{"formula": "clean monoclinic HfO2(-111) slab", "case": "surface Hf atom (bonded to 6 O, and to O of the adsorbate; 0.9 Å below the adsorbate-free surface's top heavy atom; one of 2 alike) beside intact adsorbed CoCp(CO)2, coverage 0.76 per nm²", "xc": "r2SCAN on r2SCAN+rVV10 geometries", "net Bader charge of the hafnium atom in the ground state [e]": 2.65}